octafluorocyclobutane adsorbed on bare Rh(111), associative (non-dissociative) adsorption at 1.01 nm⁻² by r²SCAN+rVV10 → shortest nonbonded distance from adsorbate F to surface Rh 3.00 Å, largest change in C-F bond length on adsorption 0.011 Å